DFT results

With r²SCAN+SOC, we obtain for YbRhIn5 in #123 (remark: doubtful: the average over energy may be far from the value at the Fermi level itself, and can even change the other way) a density of states within about 0.4 eV of the Fermi level of 1.395 states/eV per atom. With vdW-DF3-opt2, we obtain for the (101) surface of Y5Ru4Ni in P4/mmm (13.2 Å film) (remark: doubtful: it includes the strain energy of another functional's geometry) a surface energy of 2.1 J/m². With SOGGA, we obtain for β-copper tetraborate a theoretical widest gap near the Fermi level of 4.477 eV and a theoretical gap between filled and empty levels of 0.407 eV. With MS-PBEl, we obtain for B2 cobalt monoaluminide in #221 a density of states within about 0.4 eV of the Fermi level of 0.458 states/eV per atom. With DFT-r2SCAN, we obtain for a ScZrIrAg(110) slab in #216 (film thickness 9.3 Å) a theoretical band gap of 0.0 eV. With PET-OMat-S (machine-learned potential), we obtain for a neutral vacant iridium site (Va(Ir)) in Sc2IrPd3Si4 in #115 (40-atom supercell, elemental reference states) a formation energy of 2.4 eV. With DFT-r2SCAN, we obtain for a (100)-oriented film of Fe2Pt2Ni5 (~12 Å thick, indexed on the ordered crystal's axes, outermost Ni replaced by Co) a work function of 4.8 eV. Calculations on a neutral vacant titanium site (Va(Ti)) in Sr4TaTi3O12 in #229 (40-atom supercell, elemental reference states) with r²SCAN+rVV10 (remark: doubtful: it includes the strain energy of another functional's geometry) yield a formation energy of 11.3 eV. Calculations on Ca5Ir3S6O6 in #189 with DFT-HSE06 (remark: doubtful) yield an energy of mixing from Ca5Ir3O12 and Ca5Ir3S12 in the P-62m structure of 245.0 meV/atom. Calculations on V3Se2S2 in Cm with DFT (LDA) (remark: doubtful: it includes the strain energy of another functional's geometry) yield a formation energy of -0.9 eV per atom. With DFT-r2SCAN, we obtain for zinc replacing silver (Zn(Ag)) (site 1 of 2) in Ag2HgBr2I2 in #5 (site fraction 1/10) a substitution energy of 0.0 eV. With optB86b-vdW, we obtain for a neutral Al-on-Ge antisite in Co2AlGe in Fm-3m (32-atom cell) a density of states within about 0.4 eV of the Fermi level of 0.514 states/eV per atom, a spin polarisation near the Fermi level of 18.49 %, a net spin moment of the cell of 8.625 μB and a largest spin moment on one atom of 0.575 μB. With r²SCAN+D3(BJ), we obtain for a NaMg2InSe4(100) slab in #121 (film thickness 6.2 Å) an electron affinity of 3.7 eV. With DFT-r2SCAN, we obtain for a HfNi2Cu(100) slab in #139 (film thickness 7.5 Å) a mean distance to the nearest neighbour of 2.539 Å, a distance between the film's outermost nuclei of 5.796 Å and a shortest distance between two atoms of 2.471 Å. Calculations on Na3Ba3SbBi2 in #189 with DFT-r2SCAN yield a shear modulus (Hill average) of 18.54 GPa, a Young's modulus (Hill average) of 45.07 GPa, an elastic constant C11 of 44.91 GPa, an elastic constant C12 of 13.72 GPa, an elastic constant C13 of 16.50 GPa and an elastic constant C33 of 56.19 GPa. Calculations on a Pd4BiAs3(100) slab in #44 (film thickness 9.7 Å) with DFT-HSE06 yield a density of states within about 0.2 eV of the Fermi level of 0.245 states/eV per atom.